Computed values

Ti5VC6 (C2/m)
functional: BEEF-vdW
N(E) within ~0.4 eV of E_F: 0.268 states/eV per atom

Al2FeLa3O9 (Cmmm), +1.6% uniaxial strain along [010]
functional: DFT-PBEsol
N(E) within ~0.4 eV of E_F: 0.206 states/eV per atom
spin polarisation near the Fermi level: -76.62 %
max. atomic spin moment m_s: 1.051 Bohr magnetons

NiAg2GeSe4 (I-4), spins alternating (110) planes
functional: DFT-PBEsol
N(E) within ~0.4 eV of E_F: 0.623 states/eV per atom
spin polarisation near the Fermi level: -5.03 %
max. atomic spin moment m_s: 0.198 Bohr magnetons
total energy relative to the FM-initialised calculation: -3.80 meV per Ni atom

Al5Ir6Si (Cmmm)
functional: DFT-r2SCAN
N(E) within ~0.4 eV of E_F: 0.454 states/eV per atom

La3Ni2C6 (I4/mmm)
functional: DFT-r2SCAN
N(E) within ~0.4 eV of E_F: 0.692 states/eV per atom

Sc4AsTeSeS (Imma), Imma order with 50% unlike pairs
functional: DFT-PBEsol
N(E) within ~0.4 eV of E_F: 0.455 states/eV per atom
relative energy vs. P2/m ordering: 0.550 meV per atom

Zn3FeZr2 (P63/mmc)
functional: LDA+SOC
N(E) within ~0.4 eV of E_F: 0.984 states/eV per atom
maximum magnitude of the site-projected orbital moment: 0.032 Bohr magnetons

PdNiSrGeSi (Pma2)
functional: DFT-HSE06
N(E) within ~0.4 eV of E_F: 0.388 states/eV per atom

CuPdPtCo (P4mm), spins parallel
functional: OFR2
N(E) within ~0.4 eV of E_F: 0.817 states/eV per atom
spin polarisation near the Fermi level: -46.28 %
max. atomic spin moment m_s: 1.987 Bohr magnetons

SbGaN2 (P-3m1), on the lattice of AlGaN2
functional: DFT-r2SCAN
N(E) within ~0.4 eV of E_F: 0.136 states/eV per atom
Voigt–Reuss–Hill shear modulus: 143.9 GPa
Hill Young's modulus E_H: 400.2 GPa
C11: 805.5 GPa
C12: 480.8 GPa
C13: 535.6 GPa

Pd9Fe2Mg (P4/mmm)
functional: N12
N(E) within ~0.4 eV of E_F: 0.978 states/eV per atom
spin polarisation near the Fermi level: -35.41 %
max. atomic spin moment m_s: 3.081 Bohr magnetons

La2SbSe (Fd-3m)
functional: DFT-r2SCAN
N(E) within ~0.4 eV of E_F: 0.443 states/eV per atom
relative energy vs. R-3m ordering: -0.600 meV per atom

AuMn3N (P-4m2), +3% biaxial strain in the (110) plane
functional: SCAN
N(E) within ~0.4 eV of E_F: 0.407 states/eV per atom
max. atomic spin moment m_s: 3.830 Bohr magnetons
strain energy per atom: 17.60 meV per atom
average in-plane stress (tensile positive): 7.167 GPa

Ni9Fe2Cr (P4/mmm)
functional: HISS
N(E) within ~0.4 eV of E_F: 0.184 states/eV per atom
spin polarisation near the Fermi level: 41.14 %
max. atomic spin moment m_s: 3.539 Bohr magnetons

CGe14Si (P3m1)
functional: DFT-r2SCAN
N(E) within ~0.4 eV of E_F: 0.061 states/eV per atom

Al2CdZnCu4Te8 (Amm2), +1% biaxial strain in the (001) plane
functional: DFT-PBEsol
N(E) within ~0.4 eV of E_F: 0.467 states/eV per atom
strain energy per atom: 0.795 meV per atom
average in-plane stress (tensile positive): 0.402 GPa